ScYO4 (space group Cm), (010) facet, 8.9 Å film
functional: vdW-DF3-opt1
remark: doubtful: it includes the strain energy of another functional's geometry
surface energy σ: 1.50 J m⁻²

In3Hf2Mg (space group P4/mmm), (110) facet, 6.6 Å film
functional: LDA
remark: doubtful: it includes the strain energy of another functional's geometry
surface energy σ: 1.32 J m⁻²

In2B2PAs3 (space group Cm), (010) facet, 9.3 Å film
functional: LDA
remark: doubtful: it includes the strain energy of another functional's geometry
surface energy σ: 0.40 J m⁻²

1T-PdSe2 (space group P-3m1), (11-20) surface, 7.5 Å film
functional: HISS
remark: doubtful: it includes the strain energy of another functional's geometry
surface energy σ: 0.70 J m⁻²

Cu8Pd (space group I4/mmm), (100) facet, 15.3 Å film
functional: EAM (force field)
surface energy σ: 1.71 J m⁻²

Sn6Cu3Co (space group P21/c), (001) facet, 4.6 Å film
functional: HSE06
remark: doubtful: it includes the strain energy of another functional's geometry
surface energy σ: 0.73 J m⁻²

Ga2Pd4LaCa (space group P-6m2), (11-20) facet, 4.4 Å film
functional: PET-OMAD-S (machine-learned potential)
surface energy σ: 0.99 J m⁻²

BiAgBa (space group P-6m2), (11-20) facet, 7.3 Å film
functional: PBEsol
surface energy σ: 0.67 J m⁻²

RhRu (space group P-3m1), (10-11) facet, 9.0 Å film
functional: HISS
remark: doubtful: it includes the strain energy of another functional's geometry
surface energy σ: 3.21 J m⁻²

Ni8N (space group Fm-3m), (111) facet, 8.2 Å film
functional: HSE06
remark: doubtful: it includes the strain energy of another functional's geometry
surface energy σ: 1.14 J m⁻²

Al4GaN5 (space group Immm), (001) facet, 21.7 Å film
functional: HISS
remark: doubtful: it includes the strain energy of another functional's geometry
surface energy σ: 3.64 J m⁻²

Sc2Ge2Se5 (space group Cm), (010) facet, 10.9 Å film
functional: PET-OMat-S (machine-learned potential)
surface energy σ: 0.15 J m⁻²

Cu2GeO3 (space group Cc), (010) facet, 10.6 Å film
functional: HISS
remark: doubtful: it includes the strain energy of another functional's geometry
surface energy σ: 1.07 J m⁻²

In2AgSc3 (space group P4/mmm), (110) facet, 9.5 Å film
functional: PET-MAD-S 1.6 (machine-learned potential)
surface energy σ: 1.15 J m⁻²

Fe2CoSe4 (space group C2/m), (010) facet, 8.7 Å film
functional: SevenNet-l3i5 (machine-learned potential)
surface energy σ: 0.46 J m⁻²

La3PAs2 (space group Immm), (001) facet, 12.9 Å film
functional: PET-MAD-S 1.6 (machine-learned potential)
surface energy σ: 1.24 J m⁻²

NiYMg2 (space group Cmcm), (110) facet, 11.1 Å film
functional: r2SCAN
surface energy σ: 1.19 J m⁻²

YB (space group Cmcm), (100) surface, 7.0 Å film
functional: HISS
remark: doubtful: it includes the strain energy of another functional's geometry
surface energy σ: 1.74 J m⁻²

AuRhMg2 (space group P4/mmm), (110) facet, 9.1 Å film
functional: WC
remark: doubtful: it includes the strain energy of another functional's geometry
surface energy σ: 1.49 J m⁻²

GaInF6 (space group R-3), (11-20) facet, 12.9 Å film
functional: r2SCAN
surface energy σ: 0.85 J m⁻²

Zn2Ni6C (space group Fm-3m), (111) facet, 4.2 Å film
functional: r²SCAN+rVV10
surface energy σ: 2.40 J m⁻²

CdGaSbTe (space group R3m), (11-20) surface, 4.4 Å film
functional: r²SCAN+D3(BJ)
remark: doubtful: it includes the strain energy of another functional's geometry
surface energy σ: 0.41 J m⁻²

Al3PdSc3Si2 (space group P-62m), (10-10) facet, 5.7 Å film
functional: HSE06
remark: doubtful: it includes the strain energy of another functional's geometry
surface energy σ: 1.50 J m⁻²

CsClF (space group I4/mmm), (110) facet, 9.0 Å film
functional: SOGGA
remark: doubtful: it includes the strain energy of another functional's geometry
surface energy σ: 0.11 J m⁻²